DFT results

formula, system, method, remark, result
NF3 adsorbed on the (0001) face of β-Si3N4 carrying 6.0 × 10¹⁴ cm⁻² NH2 and 6.0 × 10¹⁴ cm⁻² NH, "molecular adsorbate, areal density 0.67 nm⁻²", r²SCAN+rVV10, not checked against measurements, adsorption energy (negative if bound) -0.31 eV
WOCl4 adsorbed on the clean α-Al2O3(0001) surface, "molecular adsorbate, areal density 0.73 nm⁻²", rev-vdW-DF2//r²SCAN+rVV10, "not checked against measurements; partly dissociated, with a bond stretched by over 18%; at best metastable, as a reacted form is lower in r2SCAN+rVV10; a bond of the surface opens", adsorption energy (negative if bound) -2.78 eV
NF3 adsorbate on a bare m-ZrO2(-111) slab, "molecular adsorbate, areal density 0.75 nm⁻²", ωB97M-V//r²SCAN+rVV10, "not checked against measurements; at best metastable, as a reacted form is lower in r2SCAN+rVV10", adsorption energy (negative if bound) -0.47 eV
"TiF4 adsorbed on Ir(111), with a quarter layer of O in fcc hollows (2×2)", "coverage 0.98 per nm², intact", vdW-DF2, "not checked against measurements; partly dissociated, with a bond stretched by over 18%; a bond of the surface opens", adsorption energy (negative if bound) -0.29 eV
TiCl4 on pristine rutile-type TiO2(110), "molecular adsorbate, areal density 0.87 nm⁻²", ωB97M-V//r²SCAN+rVV10, "not checked against measurements; depends on the slab's thickness; at best metastable, as a reacted form is lower in r2SCAN+rVV10", adsorption energy (negative if bound) -0.82 eV
MeCpH adsorbed on Rh(211), MeCpH: 1-methylcyclopentadiene, RPBE//rev-vdW-DF2, the same calculation in rev-vdW-DF2 missed its lab check, adsorption energy (negative if bound) -1.40 eV; formation energy (against CH4(g) and H2(g)) 5.73 eV
(CH3)3CNH2 adsorbed on Ru(0001) precovered with 1.9 (EtCp) per nm², 1.59 nm² cell, rev-vdW-DF2, this method missed its lab check on clean surfaces, adsorption energy (negative if bound) -1.09 eV
HCl adsorbed on the (111) face of NiSi terminated by both nickel and silicon and already bearing 2.6 silicon adatoms per square nanometer, surface cell area 1.16 nm², RPBE//rev-vdW-DF2, the same calculation in rev-vdW-DF2 missed its lab check on clean surfaces, adsorption energy (negative if bound) 0.04 eV; change in adsorption energy from the clean surface (positive if weaker) 0.00 eV
SiF3N(CH3)2 adsorbed on the Co/Si-terminated CoSi(100) surface, -, RPBE//rev-vdW-DF2, the same calculation in rev-vdW-DF2 missed its lab check, "adsorption energy (negative if bound) 0.24 eV; formation energy (against CH4(g), NH3(g), SiH4(g), HF(g) and H2(g)) -1.41 eV"
Sn(OMe)4 adsorbed on α-cristobalite SiO2(101) with 4.9 single silanols per nm², "molecular adsorbate, areal density 0.61 nm⁻²", ωB97M-V//r²SCAN+rVV10, the same calculation in r2SCAN+rVV10 missed its lab check, adsorption energy (negative if bound) -1.64 eV
ZnCl2 on clean Cu(111), "molecular adsorbate, areal density 1.14 nm⁻²", r²SCAN+rVV10, "this method missed its lab check; at best metastable, as a reacted form is lower in r2SCAN+rVV10", adsorption energy (negative if bound) -1.66 eV
AlCl3 on Al-terminated Al3Ti(110), -, rev-vdW-DF2, this method missed its lab check, "adsorption energy (negative if bound) -2.06 eV; formation energy (against Al(s), HCl(g) and H2(g)) -5.07 eV"
"(benzene)(1,3-cyclohexadiene)ruthenium adsorbed on Si(100)-(2×1), with one H on each dimer atom", "molecular adsorbate, areal density 0.85 nm⁻²", ωB97M-V//r²SCAN+rVV10, not checked against measurements, adsorption energy (negative if bound) -0.71 eV
AlCl3 on Pt(111) bearing a (2×2) quarter layer of O at fcc sites, "molecular adsorbate, areal density 0.94 nm⁻²", r²SCAN+rVV10, "not checked against measurements; counts from the monomer, though the vapour can be largely dimers", adsorption energy (negative if bound) -2.09 eV
"AlEt3 adsorbed on fluorinated monoclinic HfO2(-111), with 18.3 F per nm²", "molecular adsorbate, areal density 0.76 nm⁻²", RPBE-D3//r²SCAN+rVV10, "not checked against measurements; partly dissociated, with a bond stretched by over 18%; counts from the monomer, though the vapour can be largely dimers; the surface is metastable, as it has a lower form; a bond of the surface opens", adsorption energy (negative if bound) -0.59 eV
CH4 adsorption on Ru/Si-terminated CsCl-type RuSi(110), -, RPBE//rev-vdW-DF2, the same calculation in rev-vdW-DF2 missed its lab check, adsorption energy (negative if bound) 0.08 eV
"O3 adsorbed on Ge(100)-(2×1), with one Cl on each dimer atom", "coverage 0.78 per nm², intact", ωB97M-V//r²SCAN+rVV10, "not checked against measurements; distant slab atoms move, so it may depend on the cell's size; at best metastable, as a reacted form is lower in r2SCAN+rVV10; a bond of the surface opens", adsorption energy (negative if bound) -1.94 eV
AlCl2F adsorbed on Al-terminated γ-TiAl(110), -, optB88-vdW//rev-vdW-DF2, the same calculation in rev-vdW-DF2 missed its lab check, "adsorption energy (negative if bound) -2.12 eV; formation energy (against Al(s), HCl(g), HF(g) and H2(g)) -5.67 eV"
"atomic F adsorbed on AlN(0001), with three F for every four top Al atoms", coverage 1.00 per nm², rev-vdW-DF2//r²SCAN+rVV10, not checked against measurements; the slab has an unscreened polarization field; a bond of the surface opens, adsorption energy (negative if bound) -3.06 eV; adsorption energy (against half a free F2 molecule) -1.89 eV
CF4 on W(110), -, optB88-vdW//rev-vdW-DF2, the same calculation in rev-vdW-DF2 missed its lab check, "adsorption energy (negative if bound) -0.20 eV; formation energy (against HF(g), CH4(g) and H2(g)) 2.25 eV"
MoOBr on β-Mo2N(001) with both Mo and N atoms in the terminating layer, -, r²SCAN+rVV10//rev-vdW-DF2, the same calculation in rev-vdW-DF2 missed its lab check, "adsorption energy (negative if bound) -5.99 eV; formation energy (against Mo(s), HBr(g), H2O(g) and H2(g)) -2.79 eV"
GeH4 adsorbed on the clean TiN(100) surface, "molecular adsorbate, areal density 0.86 nm⁻²", rev-vdW-DF2, the same calculation in r2SCAN+rVV10 missed its lab check; the program warned about an electronic state, adsorption energy (negative if bound) -0.36 eV
"atomic N adsorbed on bare θ-TaN(0001), ending in Ta", coverage 1.12 per nm², rev-vdW-DF2, "the same calculation in r2SCAN+rVV10 missed its lab check; the surface is metastable, as it has a lower form", adsorption energy (negative if bound) -7.91 eV; adsorption energy (against half a free N2 molecule) -2.75 eV
BH2Br on Mo(321), -, optB88-vdW//rev-vdW-DF2, "the same calculation in rev-vdW-DF2 missed its lab check; some starts fell apart, so it may be short-lived", "adsorption energy (negative if bound) -2.80 eV; formation energy (against BH3(g), HBr(g) and H2(g)) -3.65 eV"